ordered In$_{0.75}$Ga$_{0.25}$Sb$_{0.25}$As$_{0.75}$ (Amm2) (+3.6% isotropic strain within the (100) plane) was studied in SevenNet-0 (machine-learned potential), where its average volume per atom equals 31.0 Å³/atom.
CdLaSn (P63/mmc) was studied in OFR2, where its average volume per atom equals 27.1 Å³/atom.
BaSr3Mg2Sb4 (Cm) was studied in MACE-MPA-0 (machine-learned potential), where its average volume per atom equals 35.5 Å³/atom.
Within PBEsol, CrRh$_2$Sn (I4/mmm) (uniaxially strained by -2% along [110]) is found to have an average volume per atom of 14.6 Å³/atom.
FeIn$_2$RuSc$_2$ (Amm2) was studied in r²SCAN+rVV10, where its average volume per atom equals 17.5 Å³/atom.
ordered Sr$_2$Cd$_{0.5}$Hg$_{0.5}$As$_2$ (Cm) (-1% isotropic strain within the (001) plane) was studied in HSE06, where its average volume per atom equals 28.7 Å³/atom.
Ag$_5$AuIn$_2$ (I4/mmm) was studied in r²SCAN+SOC, where its average volume per atom equals 18.3 Å³/atom.
Within SCAN+rVV10, Ag10InSn (C2/m) is found to have an average volume per atom of 17.7 Å³/atom.
Within r2SCAN, BaGa$_3$Mg (F222) is found to have an average volume per atom of 23.7 Å³/atom.
ordered Mg$_{0.2}$Cd$_{0.2}$Zn$_{0.6}$S (R3m) (uniaxially strained by -2% along [1$\bar{1}$00]) was studied in PBEsol, where its average volume per atom equals 20.8 Å³/atom.
N$_2$O$_8$SnSr (C2/m) was studied in SevenNet-l3i5 (machine-learned potential), where its average volume per atom equals 12.6 Å³/atom.
CuFe$_2$IO$_6$ (R3) was studied in r²SCAN+rVV10, where its average volume per atom equals 11.2 Å³/atom.
Within PBEsol, YLuO4 (C2/m) is found to have an average volume per atom of 12.3 Å³/atom.
GeSbTe$_3$ (P2$_1$/m) (under 0.5 GPa) was studied in r²SCAN+rVV10, where its average volume per atom equals 29.8 Å³/atom.
Within SCAN, PbCd2Te3 (Imm2) is found to have an average volume per atom of 38.6 Å³/atom.
ordered Mo$_{0.25}$W$_{0.75}$ (P4/mmm) was studied in EAM (force field), where its average volume per atom equals 15.9 Å³/atom.